First-principles data

α-gallium mononitride, Mo replacing Ga (MoGa), charge +3, atom: N with 1 Mo at 1.87 Å and 3 Ga at 2.08 Å, 1.9 Å from the defect; r²SCAN ΔSCF (remark: such values missed their lab check); initial-state part of the N 1s shift (relative to the perfect crystal): 2.38 eV
Ru(0001), with a full layer of H in fcc hollows, N atom (in C11H24HfN3, which has no bond to the surface; bonded to H, 2 C and Hf) of reacted HfCp(NMe2)3 (turned into C11H24HfN3 (with H from the slab, with no bond to the surface)), coverage 0.99 per nm²; r²SCAN ΔSCF on r²SCAN+rVV10 geometries (remark: not checked against measurements; other products may be lower); initial-state part of the N 1s shift (relative to N bonded to 2 C and Hf in gaseous HfCp(NMe2)3, after adding the adsorbate-free surface's work function): 4.21 eV
uncovered (111) face of CoSi2 with a terminal silicon–cobalt–silicon trilayer, N atom (bonded to 2 C and Si) of intact adsorbed SiH(NMe2)3, adsorption density 0.91 nm⁻²; r²SCAN ΔSCF on r²SCAN+rVV10 geometries (remark: not checked against measurements; at best metastable, as a reacted form is lower); initial-state part of the N 1s shift (relative to N bonded to 2 C and Si in gaseous SiH(NMe2)3, after adding the adsorbate-free surface's work function): 3.02 eV
clean Rh(111), N atom (bonded to 2 C and Ta; one of 2 alike) of intact adsorbed Ta(NMe2)5, adsorption density 1.01 nm⁻²; r²SCAN ΔSCF on r²SCAN+rVV10 geometries (remark: not checked against measurements; at best metastable, as a reacted form is lower); initial-state part of the N 1s shift (relative to N bonded to 2 C and Ta in gaseous Ta(NMe2)5, 1.44, 1.45 and 2.03 Å from its heavy neighbours, after adding the adsorbate-free surface's work function): 1.97 eV
(111) surface of TiN with a full oxygen overlayer where the next nitrogen layer would lie and hydrogen on every third oxygen atom, N atom (in C6H20N3Sn, which has no bond to the surface; bonded to 2 C and Sn) of reacted Sn(NMe2)4 (split into C6H20N3Sn (with H2 from the slab, with no bond to the surface) and C2H7N (with H from the slab, with no bond to the surface)), adsorption density 1.08 nm⁻²; r²SCAN ΔSCF on r²SCAN+rVV10 geometries (remark: not checked against measurements; an idealized termination; other products may be lower); initial-state part of the N 1s shift (relative to N bonded to 2 C and Sn in gaseous Sn(NMe2)4, after adding the adsorbate-free surface's work function): -0.53 eV
SiO2/Si3N4 (model 2), N atom (bonded to 3 Si at 1.75 to 1.79 Å; 1.8 Å from the defect's centre; 1.3 Å into the amorphous Si3N4 from the interface) at a Si dangling bond (backed by three N) (charge 0; spin moment 1 μB; 2.4 Å into the amorphous Si3N4 from the interface) in a stack; PBEsol ΔSCF on HSE06 geometries (remark: atoms' shifts narrowly missed their lab check; one small model of the interface); initial-state part of the N 1s shift (relative to the mean line inside the amorphous Si3N4 without the defect): 0.44 eV; final-state (screening) part of the N 1s shift (relative to the mean line inside the amorphous Si3N4 without the defect): -0.14 eV
bare RuAl(110), N atom (bonded to 2 C and Si, and to Ru of the surface; one of 2 alike) of intact adsorbed SiMe2(NMe2)2, coverage 1.00 per nm²; r²SCAN ΔSCF on r²SCAN+rVV10 geometries (remark: not checked against measurements); initial-state part of the N 1s shift (relative to N bonded to 2 C and Si in gaseous SiMe2(NMe2)2, after adding the adsorbate-free surface's work function): 3.05 eV
clean W(110), N atom (in C4H12N2Sn; bonded to 2 C and Sn) of reacted Sn(NMe2)4 (split into C4H12N2Sn (on W) and 2 × C2H6N (on W)), adsorption density 0.88 nm⁻²; r²SCAN ΔSCF on r²SCAN+rVV10 geometries (remark: not checked against measurements; other products may be lower); initial-state part of the N 1s shift (relative to N bonded to 2 C and Sn in gaseous Sn(NMe2)4, after adding the adsorbate-free surface's work function): 1.56 eV
clean Cu(111), N atom (bonded to 2 C and Si, and to Cu of the surface; one of 2 alike) of intact adsorbed SiMe2(NMe2)2, adsorption density 1.14 nm⁻²; r²SCAN ΔSCF on r²SCAN+rVV10 geometries (remark: not checked against measurements); initial-state part of the N 1s shift (relative to N bonded to 2 C and Si in gaseous SiMe2(NMe2)2, after adding the adsorbate-free surface's work function): 2.83 eV
bare Ge(100), with buckled dimers (p(2×2)), N atom (in F2N; bonded to 2 F, and to Ge of the surface) of reacted NF3 (split into F2N (on Ge) and F (on Ge)), coverage 0.78 per nm²; r²SCAN ΔSCF on r²SCAN+rVV10 geometries (remark: not checked against measurements; other products may be lower); initial-state part of the N 1s shift (relative to N bonded to 3 F in gaseous NF3): -4.13 eV
pristine (0001) facet of α-phase Al2O3, N atom (bonded to N and C) of intact adsorbed benzotriazole, adsorption density 0.73 nm⁻²; r²SCAN ΔSCF on r²SCAN+rVV10 geometries (remark: not checked against measurements); initial-state part of the N 1s shift (relative to N bonded to N and C in gaseous benzotriazole): 0.82 eV
clean (100) surface of silicon with p(2×2) ordering of buckled dimers, N atom (bonded to N and C, and to Si of the surface) of intact adsorbed benzotriazole, adsorption density 0.85 nm⁻²; r²SCAN ΔSCF on r²SCAN+rVV10 geometries (remark: not checked against measurements); initial-state part of the N 1s shift (relative to N bonded to N and C in gaseous benzotriazole): 3.25 eV
bare hexagonal La2O3(0001), N atom (in C6H18HfN3; bonded to 2 C and Hf; one of 2 alike) of the adsorbed product of the step Hf(NMe2)4 → Hf(NMe2)3* + NMe2*, coverage 0.83 per nm²; r²SCAN ΔSCF on r²SCAN+rVV10 geometries (remark: not checked against measurements; the product may have lower forms); initial-state part of the N 1s shift (relative to N bonded to 2 C and Hf in gaseous Hf(NMe2)4): -0.66 eV
Si3N4 on Si(001), N atom (bonded to 3 Si at 1.74 to 1.76 Å; 5.9 Å from the defect's centre; 0.8 Å into the amorphous Si3N4 from the interface) at a Si vacancy with added 2 H (charge -1; spin moment 1 μB; 4.3 Å into the Si from the interface) in a stack; PBEsol ΔSCF on HSE06 geometries (remark: atoms' shifts narrowly missed their lab check; one small model of the interface); initial-state part of the N 1s shift (relative to the same atom without the defect): -0.28 eV; final-state (screening) part of the N 1s shift (relative to the same atom without the defect): 0.02 eV
nitrided SiO2/Si(001), N atom (bonded to 3 Si at 1.72 to 1.80 Å; 3.5 Å from the defect's centre; 0.4 Å into the amorphous SiO2 from the interface) at a Si dangling bond (backed by three Si) (charge 0; spin moment 1 μB; 1.4 Å into the Si from the interface) in a stack; PBEsol ΔSCF on HSE06 geometries (remark: atoms' shifts narrowly missed their lab check; one small model of the interface); initial-state part of the N 1s shift (relative to the same atom without the defect): -0.02 eV; final-state (screening) part of the N 1s shift (relative to the same atom without the defect): -0.01 eV
amorphous Si3N4 with 4.3 NH2 and 4.3 NH per nm², surface N atom (bonded to Si, and to Mo of the adsorbate; 0.6 Å below the adsorbate-free surface's top heavy atom) beside reacted MoF6 (split into F5Mo (on N) and F (on Si)), coverage 0.86 per nm²; r²SCAN ΔSCF on r²SCAN+rVV10 geometries (remark: its lab check passed, but had no case like this; one small patch, and a learned potential made the glass; the surface is metastable, as it has a lower form; other products may be lower); initial-state part of the N 1s shift (relative to the substrate's own line): 0.79 eV